Simulation summary

Within PBE+D3(BJ), Mo2VSnS8 [P-6m2] is found to have a ρ of 4.703 g/cm3, a mean nearest-neighbor separation of 2.436 angstrom, a unit cell dimension a of 3.263 angstrom, a lattice constant c of 23.67 angstrom and a ⟨d⟩ from the Sn site to its 6 NNs of 2.516 angstrom. Within DFT (PBEsol), Mo6PtAl [Pm-3] (+1% uniaxial strain along [001]) is found to have a ρ of 10.91 g/cm3, a mean nearest-neighbor separation of 2.516 angstrom, a distance from molybdenum to the closest atom in its first coordination shell of 2.422 angstrom, a longest Mo bond length in the first coordination shell of 3.046 angstrom and a mean transverse strain ε_trans of -0.214 %. Within DFT-LDA, WC-type NbN is found to have a ρ of 8.459 g/cm3, a mean nearest-neighbor separation of 2.205 angstrom, a unit cell dimension a of 2.921 angstrom, a lattice constant c of 2.841 angstrom and a minimum distance from Nb to any other atom of 2.205 angstrom. In the lab, NbN (P-6m2) shows a = 2.95, c = 2.772 Å (WC type, N-deficient, NbN0.80-NbN0.90). In the lab, NbN (hexagonal) shows a density of 8.4 g/cm³. Within DFT (PBEsol), cadmium tantalum vanadium oxide (CdTaVO6) [P-1, #2] (P-1 configuration, 67% heteroatomic pairs) is found to have a ρ of 6.465 g/cm3, a mean nearest-neighbor separation of 1.838 angstrom, a unit cell dimension a of 5.174 angstrom, a lattice constant b of 6.876 angstrom and a lattice constant c of 7.330 angstrom. ordered Ba0.5Ca0.5HfO3 [P4/mmm, #123] was studied in DFT (PBE), where its ρ equals 7.316 g/cm3, its mean nearest-neighbor separation equals 2.245 angstrom, its unit cell dimension a equals 5.874 angstrom, its lattice constant c equals 4.147 angstrom and its ⟨d⟩ from the Hf site to its 6 NNs equals 2.076 angstrom. cubic PdS2 was studied in r2SCAN meta-GGA, where its ρ equals 5.444 g/cm3, its mean nearest-neighbor separation equals 2.194 angstrom, its unit cell dimension a equals 5.926 angstrom and its ⟨d⟩ from the S site to its 4 NNs equals 2.396 angstrom. Experiment gives PdS2 (phase not stated) a density of 4.92 g/cm³ (phase prepared at 63 kbar, 1450 C, pycnometry). Within DFT (PBEsol), SnGe2Se3 [P-3m1] is found to have a ρ of 6.018 g/cm3, a mean nearest-neighbor separation of 2.822 angstrom, a unit cell dimension a of 4.018 angstrom, a lattice constant c of 9.884 angstrom and a ⟨d⟩ from the Se site to its 6 NNs of 2.847 angstrom. Within DFT (PBE), tungsten vanadium oxide (WVO4) [I-4m2, #119] (starting from the F222 structure) is found to have a ρ of 6.778 g/cm3, a mean nearest-neighbor separation of 1.966 angstrom, a unit cell dimension a of 3.912 angstrom, a lattice constant c of 9.566 angstrom and a minimum distance from W to any other atom of 1.947 angstrom. ordered Ge0.5Sn0.5O [Pma2, #28] was studied in rev-vdW-DF2, where its ρ equals 5.552 g/cm3, its mean nearest-neighbor separation equals 1.994 angstrom, its unit cell dimension a equals 4.464 angstrom, its lattice constant b equals 5.302 angstrom, its lattice constant c equals 5.644 angstrom and its ⟨d⟩ from the Ge site to its 4 NNs equals 2.133 angstrom. Within r2SCAN meta-GGA, IrRh intermetallic [Pmm2, #25] is found to have a ρ of 17.48 g/cm3, a mean nearest-neighbor separation of 2.688 angstrom, a unit cell dimension a of 2.707 angstrom, a lattice constant b of 3.831 angstrom and a lattice constant c of 8.109 angstrom. γ-NaFeO2 (starting from the P212121 structure) was studied in DFT (PBEsol) (remark: not the ground state), where its ρ equals 3.275 g/cm3, its mean nearest-neighbor separation equals 1.976 angstrom, its unit cell dimension a equals 5.555 angstrom, its lattice constant c equals 7.285 angstrom and its minimum distance from Fe to any other atom equals 1.873 angstrom. When it is measured, a = 5.631, c = 7.377 Å (γ, 1373 K, neutron powder diffraction). When NaFeO2 (phase not stated) is measured, the density is 4.05 g/cm³. Within rev-vdW-DF2, GaAlB2As4 [Pmm2] is found to have a ρ of 4.605 g/cm3, a mean nearest-neighbor separation of 2.283 angstrom, a unit cell dimension a of 3.507 angstrom, a lattice constant b of 4.973 angstrom, a lattice constant c of 8.642 angstrom and a ⟨d⟩ from the As site to its 3 NNs of 2.341 angstrom. Within r2SCAN meta-GGA, Nb6CoCu [Pm-3] (-0.8% uniaxial strain along [001]) is found to have a ρ of 8.673 g/cm3, a mean nearest-neighbor separation of 2.581 angstrom, a distance from niobium to the closest atom in its first coordination shell of 2.486 angstrom, a longest Nb bond length in the first coordination shell of 3.109 angstrom and a mean transverse strain ε_trans of 0.179 %. ordered Ba0.5Sr0.5TiO3 [P4/mmm, #123] was studied in DFT (PBE), where its ρ equals 5.494 g/cm3, its mean nearest-neighbor separation equals 2.152 angstrom, its unit cell dimension a equals 5.629 angstrom, its lattice constant c equals 3.975 angstrom and its ⟨d⟩ from the Ti site to its 6 NNs equals 1.989 angstrom. Nb6PtAu [Pm-3] (-0.8% biaxial strain in the (001) plane) was studied in r2SCAN meta-GGA, where its ρ equals 11.40 g/cm3, its mean nearest-neighbor separation equals 2.626 angstrom, its distance from platinum to the closest atom in its first coordination shell equals 2.870 angstrom, its longest Pt bond length in the first coordination shell equals 2.898 angstrom and its strain component in the direction normal to (001) equals 0.466 %. Within r2SCAN meta-GGA, ordered Sn1.5Ge0.5C [P6_3mc, #186] is found to have a ρ of 6.319 g/cm3, a mean nearest-neighbor separation of 2.270 angstrom, a unit cell dimension a of 3.784 angstrom, a lattice constant c of 19.19 angstrom and an average distance from the Sn site to its first coordination shell of 2.262 angstrom.